DFT results

* MoTe2 [#187]: HSEsol computed energy band gap 1.25 eV; vs observed: MoTe2 (2H): band gap = 1.0 eV (indirect)
* La3CuSnSe7 [P63], -1% biaxial strain in the (0001) plane: PBEsol0 computed energy band gap 2.88 eV